Computed values

Formula; System; Method; Remark; Result
non-crystalline InGaZnO4; "Zn atom (neighbours O at 1.91, 2.10, 2.13, 2.16 and 2.18 Å; nearest metal Ga at 2.81 Å; 2.59 Å from the defect) at interstitial H (charge 0; as H on metal; nearest metals Zn at 2.0 Å, Ga at 2.3 Å, Ga at 2.5 Å, Zn at 2.6 Å and Zn at 2.7 Å)"; HSE06 on r2SCAN geometries; "a learned potential made the glass; the structure isn't a minimum in HSE06; this form is never the stable one in HSE06"; "Ns↑ − Ns↓ in the atom's PAW sphere -0.002 electrons; p-electron spin moment of the atom within its PAW sphere -0.002 electrons; on-site d spin population (PAW sphere) 0.003 electrons"
amorphous indium gallium zinc oxide with an atomic ratio of In:Ga:Zn = 1:3:6; "O atom (neighbours Zn at 1.89 Å (which has 4 O), In at 2.03 Å (4 O), In at 2.06 Å (6 O); 3.86 Å from the defect) at an O vacancy (charge +1; the missing O was bonded to 1 In, 1 Ga and 1 Zn; nearest metals In at 2.1 Å, Ga at 2.2 Å, Zn at 2.4 Å, Zn at 3.2 Å and Ga at 3.2 Å)"; HSE06 on r2SCAN geometries; "a learned potential made the glass; it may ionize in a larger cell; this form is never the stable one in HSE06"; "Ns↑ − Ns↓ in the atom's PAW sphere 0.004 electrons; p-electron spin moment of the atom within its PAW sphere 0.039 electrons"
amorphous indium gallium zinc oxide with an atomic ratio of In:Ga:Zn = 2:3:1; "O atom (neighbours Ga at 1.86 Å (which has 4 O), Ga at 1.91 Å (4 O), Ga at 1.94 Å (3 O); 2.65 Å from the defect) at an O vacancy (charge +1; the missing O was bonded to 2 In and 1 Ga; nearest metals Ga at 1.8 Å, In at 2.5 Å, In at 2.5 Å, Zn at 2.9 Å and Ga at 3.0 Å)"; HSE06 on r2SCAN geometries; "a learned potential made the glass; it may ionize in a larger cell; this form is never the stable one in HSE06"; "Ns↑ − Ns↓ in the atom's PAW sphere 0.009 electrons; p-electron spin moment of the atom within its PAW sphere 0.038 electrons"
amorphous Ga2O3; "Ga atom (neighbours O at 1.82, 1.90, 1.92 and 1.96 Å; H at 1.75 Å; nearest metal Ga at 2.86 Å; 1.75 Å from the defect) at interstitial H (charge 0; as H on metal; nearest metals Ga at 1.8 Å, Ga at 2.2 Å, Ga at 2.6 Å, Ga at 2.8 Å and Ga at 3.4 Å)"; r2SCAN meta-GGA; "a learned potential made the glass; this form is never the stable one in HSE06"; "Ns↑ − Ns↓ in the atom's PAW sphere -0.010 electrons; p-electron spin moment of the atom within its PAW sphere 0.008 electrons; on-site d spin population (PAW sphere) 0.026 electrons"
amorphous ternary oxide containing gallium and zinc in a mole ratio of 1 to 5; "Ga atom (neighbours O at 1.83, 1.85 and 1.87 Å; nearest metal Zn at 2.68 Å; 1.53 Å from the defect) with the most spin in its sphere at an O vacancy (charge +1; the missing O was bonded to 1 Ga and 3 Zn; nearest metals Ga at 1.5 Å, Zn at 1.9 Å, Zn at 2.2 Å, Zn at 2.3 Å and Zn at 3.4 Å)"; LAK on r2SCAN geometries; "a learned potential made the glass; this form is never the stable one in HSE06"; "Ns↑ − Ns↓ in the atom's PAW sphere 0.058 electrons; p-electron spin moment of the atom within its PAW sphere 0.098 electrons; on-site d spin population (PAW sphere) 0.011 electrons"
amorphous indium gallium zinc oxide with an atomic ratio of In:Ga:Zn = 1:3:2; "Zn atom (neighbours O at 1.89, 1.94 and 1.99 Å; H at 1.68 Å; nearest metal Ga at 3.16 Å; 1.68 Å from the defect) at an O vacancy holding one H (charge 0; as H on metal; the missing O was bonded to 2 Ga and 1 Zn; nearest metals Ga at 1.6 Å, Ga at 1.9 Å, Zn at 2.2 Å, Ga at 3.2 Å and Ga at 3.3 Å)"; HSE06 on r2SCAN geometries; "a learned potential made the glass; this form is never the stable one in HSE06"; "Ns↑ − Ns↓ in the atom's PAW sphere 0.018 electrons; p-electron spin moment of the atom within its PAW sphere 0.027 electrons; on-site d spin population (PAW sphere) 0.011 electrons"
amorphous indium gallium zinc oxide with an atomic ratio of In:Ga:Zn = 3:1:2; "O atom (neighbours Zn at 1.99 Å (which has 4 O), In at 2.03 Å (4 O), In at 2.33 Å (4 O), In at 2.38 Å (6 O); 3.02 Å from the defect) at an O vacancy (charge +1; the missing O was bonded to 3 In; nearest metals In at 2.1 Å, In at 2.3 Å, In at 3.0 Å, Zn at 3.4 Å and Zn at 3.4 Å)"; HSE06 on r2SCAN geometries; "a learned potential made the glass; it may ionize in a larger cell; this form is never the stable one in HSE06"; "Ns↑ − Ns↓ in the atom's PAW sphere 0.011 electrons; p-electron spin moment of the atom within its PAW sphere 0.089 electrons"
amorphous In-Ga-Zn oxide (In:Ga:Zn = 1:2:1); "Ga atom (neighbours O at 1.82, 1.83 and 1.84 Å; nearest metal Zn at 2.79 Å; 1.87 Å from the defect) with the most spin in its sphere at an O vacancy (charge +1; the missing O was bonded to 1 In, 2 Ga and 1 Zn; nearest metals Ga at 1.9 Å, Zn at 2.0 Å, In at 2.3 Å, Ga at 2.5 Å and Ga at 3.1 Å)"; HSE06 on r2SCAN geometries; "a learned potential made the glass; this form is never the stable one in HSE06"; "Ns↑ − Ns↓ in the atom's PAW sphere 0.041 electrons; p-electron spin moment of the atom within its PAW sphere 0.062 electrons; on-site d spin population (PAW sphere) 0.017 electrons"
amorphous indium gallium zinc oxide with an atomic ratio of In:Ga:Zn = 1:1:2; "In atom (neighbours O at 2.13, 2.16, 2.18, 2.18 and 2.23 Å; nearest metal Zn at 2.92 Å; 2.5 Å from the defect) at an O vacancy (charge +1; the missing O was bonded to 2 In and 2 Zn; nearest metals In at 2.0 Å, Zn at 2.0 Å, In at 2.5 Å, Zn at 2.6 Å and Zn at 3.5 Å)"; LAK on r2SCAN geometries; "a learned potential made the glass; this form is never the stable one in HSE06"; "Ns↑ − Ns↓ in the atom's PAW sphere -0.001 electrons; p-electron spin moment of the atom within its PAW sphere -0.001 electrons; on-site d spin population (PAW sphere) 0.001 electrons"
amorphous ternary oxide containing gallium and zinc in a mole ratio of 1 to 2; "O atom (neighbours Ga at 1.79 Å (which has 3 O), Zn at 1.94 Å (4 O), Zn at 1.96 Å (4 O); 3.13 Å from the defect) at an O vacancy (charge +1; the missing O was bonded to 1 Ga and 2 Zn; nearest metals Ga at 1.9 Å, Zn at 2.2 Å, Zn at 2.3 Å, Zn at 3.3 Å and Zn at 3.4 Å)"; HSE06 on r2SCAN geometries; "a learned potential made the glass; this form is never the stable one in HSE06"; "Ns↑ − Ns↓ in the atom's PAW sphere 0.005 electrons; p-electron spin moment of the atom within its PAW sphere 0.043 electrons"